First-principles data

Task: estimate the detailed balance with unit sticking on optB88-vdW//rev-vdW-DF2 result for SiClF3 on δ-Ni2Si(100), Ni-terminated, in the b < a < c axis setting (remark: the same calculation in rev-vdW-DF2 missed its lab check on binding energies).
Answer: log10 of the desorption rate constant in s⁻¹ at 200 °C 10.7, log10 of the desorption rate constant in s⁻¹ at 300 °C 11.5 and log10 of the desorption rate constant in s⁻¹ at 400 °C 12.1